Task: estimate the mBEEF result for a sheet of Ge4Se3Te (P21/m) (2 layers).
Answer: VBM depth below vacuum 5.0 eV